DFT results

According to r2SCAN+U, delafossite CuCoO₂ has an electronic contribution to the dielectric constant of 9.12, a lowest zone-center optical phonon frequency of 146 cm^-1 and a wavenumber of the highest vibrational mode at the Brillouin zone center with TO–LO splitting of 766 cm^-1.

According to r2SCAN, Na3ZnO(PO4) (Pna21) has an electronic contribution to the dielectric constant of 2.50, a lowest zone-center optical phonon frequency of 40 cm^-1 and a wavenumber of the highest vibrational mode at the Brillouin zone center with TO–LO splitting of 1102 cm^-1.

According to r2SCAN, RhTeCl (P6₃/mmc) has an electronic contribution to the dielectric constant of 9.01.

According to r2SCAN, Pb₃(CO₃)₂F₂ (C2) has an electronic contribution to the dielectric constant of 3.95.